HSE06 predicts that the Si–N complex (Si_Hf–N_i) in baddeleyite-type hafnia (charge 0, spin 1/2, about C1 symmetry, nucleus: Hf with 6 O at 2.03 to 2.21 Å and 1 N at 2.32 Å, 2.32 Å from the atom with the most spin) (remark: this charge is never the stable one; the isotropic part lacks core polarization) has an isotropic ¹⁷⁷Hf hyperfine coupling a of -13.2 MHz and an axial ¹⁷⁷Hf hyperfine coupling b (A∥ = a + 2b) of -1.07 MHz.